According to r²SCAN, Mn3Co2Te6 (R-3, #148) (remark: doubtful) has a bulk modulus of 59 GPa.